Formula; Symmetry; Case; Theory; Remark; Harmonic mean of the directional hole effective masses [m0]
C₄H₄N₂O₃; P1̄, no. 2; pressure: 1.5 GPa; rVV10; doubtful; 3.284